Computed values

Compound, Symmetry, Functional, Mean nearest-neighbour (NN) distance of zinc for a coordination number of 9 [Å]
Sr3Ca3Au2ZnHg, Amm2, DFT-PBEsol, 3.289